* bare Ru(0001), reaction MeSO3H → CH3O3S* + H* (by C-H scission; MeSO3H = methanesulfonic acid), 1.01 nm² cell: r²SCAN+rVV10 Bader charge of the reacting Ru atom at the transition state -0.02 e, Bader charge of the reacting C atom at the transition state -0.28 e, Bader charge of the reacting H atom at the transition state 0.06 e
* unpassivated (010)-oriented NiSi (Pnma axes, with b the smallest lattice constant), reaction [C4H9S]* + Hf(NMe2)4 → NMe2* + [C4H9S]Hf(NMe2)3 (Hf(NMe2)4 = tetrakis(dimethylamido)hafnium) at a full inhibitor layer of butanethiol (bound by BuSH → C4H9S* + H*; 4.4 per nm²), less one molecule per cell,, 1.13 nm² cell: rev-vdW-DF2//r²SCAN+rVV10 (remark: not checked against measurements; crowded by its periodic images; from a constrained structure, not a true saddle; the reference layer relaxed to a lower form; the slab has a lower form) activation barrier (from the adsorbed state) 2.26 eV